Simulation summary

the gas-phase reaction AlH(CH3)I → AlI + CH4 / r²SCAN+rVV10//PBE0-D3(BJ) (remark: not checked against measurements) / molar reaction enthalpy at 298 K: 75.1 kJ/mol
cadmium telluride (F-43m), ISF lying in the (111) plane, with 2×10²⁰ free holes per cm³ / HSE06 on r²SCAN geometries (remark: not checked against measurements) / fault energy per unit area: 9.1 mJ/m²
single Li atom on freestanding 1T-HfS2 monolayer with two S vacancies at nearest sites on opposite faces / rev-vdW-DF2 on r²SCAN+rVV10 geometries (remark: the same calculation in r2SCAN+rVV10 missed its lab check; a site away from the opening is lower) / binding strength at the deepest site, measured from the isolated atom (positive if bound): 2.67 eV / energy relative to an adatom on the pristine sheet at its deepest site: 0.15 eV
gas-phase dissociative electron attachment e⁻ + SiF(OEt) → Si(OEt)⁻ + F / B2GP-PLYP-D3(BJ)//ωB97X-D3(BJ) (remark: not checked against measurements) / thermodynamic threshold energy at 0 K: 6.08 eV
amorphous HfO2 with 6.7 OH per nm², reaction O-H* + HfI4 → O-HfI3* + HI at a full inhibitor layer of ethanol (bound by EtOH + OH* → C2H5O* + H2O; 5.9 per nm²), less one molecule per cell,, 1.19 nm² cell, gas at 10 Pa / transition-state theory on HSE06-D3(BJ)//r²SCAN+rVV10 (remark: not checked against measurements; a lower path may exist; an unconfirmed saddle; one patch of a glass that a learned potential made; with estimated vibrations) / log10 of the net rate per site in s⁻¹ at 150 °C, ignoring competing reactions: -3.8 / log10 of the net rate per site in s⁻¹ at 250 °C, ignoring competing reactions: -3.5 / log10 of the net rate per site in s⁻¹ at 350 °C, ignoring competing reactions: -3.2
the reaction cyclo[CH(O)CHCHCHCH]* → (Cp)* + O* on Ru(10-11) / harmonic transition-state theory on r²SCAN+rVV10//rev-vdW-DF2 (remark: the same calculation in rev-vdW-DF2 missed its lab check on barriers) / base-10 logarithm of the forward reaction rate constant in s⁻¹ at 200 °C: 7.2 / base-10 logarithm of the forward reaction rate constant in s⁻¹ at 300 °C: 8.2 / base-10 logarithm of the forward reaction rate constant in s⁻¹ at 400 °C: 9.0 / log10 of the reverse rate constant in s⁻¹ at 300 °C, per site at unit coverages: -4.7
gallium nitride, Ga(N) defect, net spin 2 μB at charge 0 and 1 μB at charge -1 / DFT (r2SCAN) (remark: such values missed their lab check) / lattice relaxation energy in charge state 0, starting from the relaxed structure of charge state -1: 0.49 eV / HR factor, q = 0, starting at the q = -1 geometry: 13 / effective phonon energy at charge 0, 0/-1 configuration coordinate: 31 meV / lattice relaxation energy in charge state -1, starting from the relaxed structure of charge state 0: 0.48 eV / HR factor, q = -1, starting at the q = 0 geometry: 12 / effective phonon energy at charge -1, 0/-1 configuration coordinate: 31 meV
wet-etch step in which H3PO4 in water breaks the Hf-O bond of the HfO2 cluster model Hf(OH)3-OHf(OH)3, 3 further explicit waters, etchant at 1 mol/L, a path on which the metal first binds the new group / r²SCAN-D4/SMD//B3LYP-D4 (remark: this method missed its lab check; the change with temperature is unreliable; a lower path may exist; the metal has fewer neighbors than in many solids, so may react far more easily than its film; the metal may hold too few waters; ωB97M-V's barriers on metals are below measured ones; forms with a further bridge, which can be much lower, were left out) / decadic logarithm of the Eyring–Polanyi rate per bond in s⁻¹ at 80 °C with etchant at 1 mol dm⁻³: 5.3 / decadic logarithm of the Eyring–Polanyi rate per bond in s⁻¹ at 160 °C with etchant at 1 mol dm⁻³: 6.8
B/P co-doped amorphous silica (3 B and 2 P per 14 Si, Si28B6P4O75 supercell), one Xe atom, at one cell's bottleneck, in a ring of 7 Si, 1 B, 3 P and 11 O atoms, centred 2.22 Å from the nearest atom of the undisturbed glass, closest contact Xe to O 2.84 Å / rev-vdW-DF2 on r²SCAN+rVV10 geometries (remark: not checked against measurements; the glass is a bond-switching model) / permeation barrier (highest point on the lowest-barrier path through the glass, relative to the free gas): 1.61 eV / migration barrier from the lowest-energy site to the highest saddle point on the most favorable path through the glass: 1.63 eV
NH2/NH-terminated amorphous Si3N4 (4.3 NH2/nm², 4.3 NH/nm²), reaction Mo(cht)(CO)3 → Mo(cht)(CO)2* + CO (Mo(cht)(CO)3 = tricarbonyl(cycloheptatriene)molybdenum) at a full inhibitor layer of butanal (bound by butanal → C4H8O*; 0.9 per nm²), 1.16 nm² cell, gas at 10 Pa / transition-state theory on ωB97M-V//r²SCAN+rVV10 (remark: not checked against measurements; an unconfirmed saddle; its edge-sharing tetrahedra may be unusually reactive; one patch of a glass that a learned potential made; the slab has a lower form; with estimated vibrations) / Arrhenius activation energy of the surface reaction starting from the adsorbed state at 250 °C: 1.41 eV / log10 of the rate constant from the adsorbed state in s⁻¹ at 250 °C: -1.0 / log10 of the rate constant of the reverse reaction in s⁻¹ at 250 °C: 2.7 / lg of the reactive collision probability at the surface at 250 °C: -10.6
cubic yttrium oxide, O(i)-O(i) complex, in its lowest form at each charge / DFT (r2SCAN) (remark: not checked against measurements) / (2-/0) transition level above the valence band: 1.08 eV / pressure coefficient of the energy separation from the VBM up to the (0/-2) level: 11 meV/GPa / pressure coefficient of the (0/-2) transition level relative to the conduction band, as depth below the CBM: 17 meV/GPa
gaseous IrCl2(OH), name: dichloro(hydroxo)iridium / ωB97X-D3(BJ) (remark: a ground state's spin is unsure) / Ir partial atomic charge (Hirshfeld): 0.27 e / charge on each chlorine atom by Hirshfeld partitioning: -0.12 e / q_Hirshfeld(OH): -0.03 e
amorphous In-Ga-Zn-O (In:Ga:Zn = 2:1:2), O atom (bonded to 1 In and 3 Zn; 2.78 Å from the defect) at interstitial H (charge -1; as H on metal; nearest metals Zn at 1.7 Å, Zn at 1.7 Å, In at 2.7 Å, In at 3.2 Å and Zn at 3.4 Å) / DFT (r2SCAN) (remark: not checked against measurements; a learned potential made the glass; usually not the lowest form at this charge; without the cell's charged background, about 0.2 eV higher per unit of positive charge; with the core hole its sign may differ) / initial-state chemical shift of the O 1s binding energy from its mean in the defect-free film: 0.28 eV / initial-state O 1s core-level binding energy shift relative to the same atom in the defect-free structure: -0.20 eV
SiH3N(CH3)2 adsorbed on Ru/Si-terminated CsCl-type RuSi(110) / rev-vdW-DF2 (remark: this method missed its lab check) / ΔE_ads (negative for stable adsorption): -2.11 eV / energy of formation from CH4(g), NH3(g), SiH4(g) and H2(g): -0.49 eV
Si(OEt)4 adsorbed on Si(100)-(2×1), with one Cl on each dimer atom, coverage 0.85 per nm², intact / RPBE-D3//r²SCAN+rVV10 (remark: not checked against measurements) / binding energy to the surface (negative if bound): -0.53 eV
amorphous In-Ga-Zn-O (In:Ga:Zn = 1:3:6), Zn atom (bonded to 4 O; 2.92 Å from the defect) at interstitial H (charge +1; as a hydroxyl; nearest metals Zn at 2.5 Å, Zn at 2.7 Å, In at 2.7 Å, Zn at 2.7 Å and Ga at 2.8 Å) / LAK on r²SCAN geometries (remark: such values missed their lab check; a learned potential made the glass; includes a lasting rearrangement of the glass) / C_Q (e²qQ/h) of ⁶⁷Zn: 21.6 MHz